the gas-phase dissociation AlH(nPr) → Al(nPr) + H / B2GP-PLYP-D3(BJ)//ωB97X-D3(BJ) (remark: not checked against measurements) / 0 K bond dissociation energy 1.99 eV
dissociation of gaseous Ni(PH3) into Ni and PH3 / CCSD(T)//ωB97X-D3(BJ) (remark: not checked against measurements; some of this molecule's thresholds have a large triples correction) / 0 K bond dissociation energy 1.31 eV
the gas-phase dissociation InOI → InO + I / ωB97M-V//ωB97X-D3(BJ) (remark: not checked against measurements) / 0 K bond dissociation energy 1.98 eV
gas-phase bond fission of GeH2FCl yielding GeHFCl + H / r²SCAN-D4//ωB97X-D3(BJ) (remark: not checked against measurements) / 0 K bond dissociation energy 3.32 eV